DFT results

| Formula | Space group | Functional | Result |
|---|---|---|---|
| Ir2TiGe | I4/mmm | r²SCAN | bare plasma frequency ωpl 3.13 eV; RMS Fermi velocity 6.24 ×10⁵ m/s; λ × ρ0 34.6 ×10⁻¹⁶ Ω m²; minimum plasma frequency 2.19 eV; maximum plasma frequency 4.45 eV; resistivity scaling figure of merit ρλ for the best axis 18.2 ×10⁻¹⁶ Ω m² |
| Ba2FeRuO6 | Fm-3m | r²SCAN+U shifted to the HSE06 gap | linear absorption coefficient (direct transitions, 589 nm) 0.00 per μm; limiting efficiency of a 0.5-micrometre-thick solar cell based on the direct absorption spectrum 10.5 % |